At the r2SCAN+D3(BJ) level, a 2D sheet of Ca2CdI6 (space group P-31m) (1 monolayer) shows an energy of cleavage of 0.17 J m⁻².
According to HISS, Ti6PtTe2 (space group P-62m) has an electronic density of states near the Fermi level (within about 0.2 eV) of 0.363 states/eV per atom.
According to GGA-PBEsol, NbNi (space group Pmma) has an electronic density of states near the Fermi level (within about 0.4 eV) of 0.986 states/eV per atom.
At the GGA-PBEsol level, the neutral P_i defect in SrP4 (space group P2_1/c) (P-rich environment, 30 atoms per supercell) (remark: doubtful) shows a formation energy of 0.86 eV.
At the GGA-PBEsol level, CuAgZnSiS2Te2 (space group C2) shows an E_form of -0.27 eV per atom.
According to HSE06, the (101) tetragonal triuranium silicide surface (4.8-Å-thick slab) has a work function Φ of 3.58 eV.
At the r2SCAN+D3(BJ)-ATM level, the C_O defect (site 4 of 5) in CaGe2O5 (space group P-1) (with 10% carbon) shows a net magnetic moment of the simulation cell (spin only) of 2 μ_B and a largest local magnetic moment (spin contribution) of 1.071 μ_B.
At the r²SCAN level, the neutral Sn_Ti defect in Ti6PdSn (space group Pm-3) (supercell of 32 atoms) shows an average outward breathing displacement of the defect's nearest neighbours of 0.041 Å and a largest host-atom relaxation distance of 0.186 Å.
According to HSE06, the (001) Sc3Se surface (space group Cmcm) (12.7-Å-thick slab) (remark: doubtful: it includes the strain energy of another functional's geometry) has a surface energy σ of 1.48 J m⁻².
At the r²SCAN level, the neutral v_Al defect (6-fold site) in Ir2Cu3Al3 (space group P3m1) (supercell of 32 atoms) shows an average outward breathing displacement of the defect's nearest neighbours of -0.045 Å and a largest host-atom relaxation distance of 1.435 Å.
According to r²SCAN, the (100) surface plane of silver nickelate (AgNiO2) (space group C2/m) (5.2-Å-thick slab) has a magnetization M of 0.25 μ_B/atom.
According to r2SCAN-L, the neutral Mg_Cu defect (site 3 of 3) in Mg4IrCu3 (space group P4/mmm) (pure-element reservoirs, 32-atom supercell) (remark: doubtful: it includes the strain energy of another functional's geometry) has a formation energy of 0.68 eV.
According to PET-OMAD-S (machine-learned potential), the (11-20) ordered ScTe0.5S0.5 surface (space group R3m) (7.5-Å-thick slab) has a surface energy σ of 1.03 J m⁻².
According to SOGGA, the Al_Ga defect (site 1 of 3) in La2Au3ZnGa4 (space group P-4m2) (1 in every 16 substituted) has an electronic density of states near the Fermi level (within about 0.4 eV) of 0.467 states/eV per atom.
According to HSE06, a (110) slab of La3Zn2Al (slab thickness of about 13 Å) has a work function Φ of 3.07 eV.
As measured, bulk CuI (sphalerite, F-43m) has a band gap of 2.95 eV (298 K, direct). According to GGA-PBEsol, the (110) surface of gamma-CuI (space group F-43m) (8.4 Å film) has a computed band gap of 1.71 eV.